First-principles data

We ran r2SCAN ΔSCF on r2SCAN+rVV10 geometries on an O atom (in a molecule with no bond to the surface; bonded to C and Si; one of 2 alike) of intact adsorbed (3-aminopropyl)triethoxysilane on amorphous SiO$_{2}$ surface at a coverage of 4.1 OH per nm² (coverage 0.69 per nm²) (remark: its lab check passed, but had no case like this; one small patch, and a learned potential made the glass; the surface is metastable, as it has a lower form) and found that its O 1s BE (vs. E$_{vac}$ of the adsorbate-free surface, one-point calibration to experiment) is 537.73 eV, its O 1s CLS relative to the substrate component is -0.48 eV, its ΔBE_initial(O 1s) vs. substrate peak is -0.33 eV and its relaxation contribution to the O 1s chemical shift with respect to the substrate peak is -0.15 eV.
When a surface O atom (bonded to H and 3 Ti; donating an H bond to Br; level with the adsorbate-free surface's top heavy atom) beside reacted HBr (split into Br (with no bond to the surface) and H (on O)) on fully oxygen-covered TiN(111), with the O adatoms extending the N sublattice and a third of them carrying H (coverage 1.08 per nm²) is calculated with r2SCAN ΔSCF on r2SCAN+rVV10 geometries (remark: its lab check passed, but had no case like this; an idealized termination; other products may be lower), the O 1s core-level binding energy (CLBE, Fermi-level reference, aligned to one measured peak) is 531.48 eV.
We ran PBEsol ΔSCF on r2SCAN+rVV10 geometries on a surface O atom (bonded to 2 Al, and to Al of the adsorbate; accepting an H bond from O; 0.1 Å above the adsorbate-free surface's top heavy atom) beside the adsorbed product of the step O-SiMe3* + AlMe3 → O-AlMe2* + SiMe4 (earlier: SiMe3(NMe2) binds at O-H and loses NMe2 as HNMe2) on hydroxylated α-Al$_{2}$O$_{3}$(0001) termination with 15.3 μ-OH/nm² (coverage 0.73 per nm²) (remark: its lab check passed, but had no case like this; the product may have lower forms) and found that its O 1s BE (vs. E$_{vac}$ of the adsorbate-free surface, one-point calibration to experiment) is 534.17 eV and its O 1s CLS relative to the substrate component is -0.18 eV.
When a surface O atom (bonded to 3 Hf; 1.7 Å below the surface's top heavy atom; one of 4 alike) of hydroxylated (001) surface of monoclinic HfO$_{2}$ with 7.6 bridging OH groups per nm² is calculated with r2SCAN ΔSCF on r2SCAN+rVV10 geometries (remark: its lab check passed, but had no case like this), the O 1s BE (vs. E$_{vac}$, one-point calibration to experiment) is 535.20 eV, the O 1s CLS relative to the substrate component is -0.10 eV, the ΔBE_initial(O 1s) vs. substrate peak is -0.23 eV and the relaxation contribution to the O 1s chemical shift with respect to the substrate peak is 0.13 eV.
When an O atom (in C2H3O2; bonded to C, and to Zr of the surface) of reacted acetic acid (split into C2H3O2 (on Zr) and H (on O)) on hydroxylated (-111) surface of monoclinic ZrO$_{2}$ with 4.5 bridging OH groups per nm² (coverage 0.75 per nm²) is calculated with r2SCAN ΔSCF on r2SCAN+rVV10 geometries (remark: its lab check passed, but had no case like this; other products may be lower), the O 1s BE (vs. E$_{vac}$ of the adsorbate-free surface, one-point calibration to experiment) is 536.42 eV, the O 1s CLS relative to the substrate component is 1.76 eV, the ΔBE_initial(O 1s) vs. substrate peak is 0.66 eV and the relaxation contribution to the O 1s chemical shift with respect to the substrate peak is 1.10 eV.
When an O atom (bonded to N) of intact adsorbed NO on bare Ir(111) (coverage 0.98 per nm²) is calculated with RPBE ΔSCF on r2SCAN+rVV10 geometries, the O 1s core-level binding energy (CLBE, Fermi-level reference, aligned to one measured peak) is 530.54 eV.
We ran HSE06 ΔSCF on r2SCAN+rVV10 geometries on an O atom (in Cl2HOZr; bonded to H and Zr, and to In of the surface) of the adsorbed product of the step O-ZrCl3* + H2O → O-ZrCl2(OH)* + HCl (earlier: ZrCl4 binds at O-H and loses Cl as HCl) on amorphous InGaZnO$_{4}$ surface at a coverage of 6.9 OH per nm² (coverage 0.86 per nm²) (remark: its lab check passed, but had no case like this; one small patch, and a learned potential made the glass; the surface is metastable, as it has a lower form; the product may have lower forms) and found that its O 1s BE (vs. E$_{vac}$ of the adsorbate-free surface, one-point calibration to experiment) is 536.22 eV and its O 1s CLS relative to the substrate component is 1.68 eV.
We ran RPBE ΔSCF on r2SCAN+rVV10 geometries on an O atom (bonded to C, and to 2 Mo of the surface) of intact adsorbed acetone on Mo(110), with half a layer of O in threefold hollows (2×1) (coverage 0.89 per nm²) and found that its O 1s core-level binding energy (CLBE, Fermi-level reference, aligned to one measured peak) is 532.53 eV.
We ran r2SCAN ΔSCF on r2SCAN+rVV10 geometries on an O atom (bonded to O, and to Ru of the surface) of intact adsorbed O3 on Ru(0001) with one hcp-bound O atom per four top-layer Ru atoms (2×2 periodicity) (coverage 0.99 per nm²) (remark: at best metastable, as a reacted form is lower) and found that its O 1s core-level binding energy (CLBE, Fermi-level reference, aligned to one measured peak) is 530.83 eV.
When an O atom (in C5H3F6O2; bonded to H and C; donating an H bond to O) of reacted hexafluoroacetylacetone (enol) (turned into C5H3F6O2 (with H from the slab, on Si)) on hydrogen-passivated Si$_{0.5}$Ge$_{0.5}$(100)-2×1 surface (one H on each dimer atom) (coverage 0.82 per nm²) is calculated with PBEsol ΔSCF on r2SCAN+rVV10 geometries (remark: its lab check passed, but had no case like this; one random arrangement of the alloy; other products may be lower), the O 1s BE (vs. E$_{vac}$ of the adsorbate-free surface, one-point calibration to experiment) is 538.08 eV.
When an O atom (bonded to 2 Hf at 2.10 to 2.20 Å and 2 Ti at 2.23 to 2.41 Å; 2.3 Å from the defect's centre; 1.5 Å into the orthorhombic Hf0.5Zr0.5O2 from the electrode's outer plane that the polarization points towards) at a Ti vacancy (in the electrode's outer plane that the polarization points towards) in a stack of TiN(111)–orthorhombic Hf$_{0.5}$Zr$_{0.5}$O$_{2}$–TiN(111) sandwich structure with its oxygen content raised by 5.6 atoms/nm² is calculated with LAK ΔSCF on r2SCAN geometries (remark: atoms' shifts narrowly missed their lab check; one small model of the interface; the oxide has a head-to-head domain wall; the oxide's binding energies are probably too high), the O 1s core-electron binding energy (CEBE) from the Fermi level, with one-line calibration to experiment is 531.36 eV.
When the mean line of the regular O atoms inside the amorphous SiO2 on the channel's upper face in a stack of HfO$_{2}$/SiO$_{2}$ on a (001)-oriented silicon substrate is calculated with PBEsol ΔSCF on HSE06 geometries (remark: one small model of the interface), the O 1s core-level binding energy referenced to the Si VBM, calibrated against one measured line is 532.44 eV.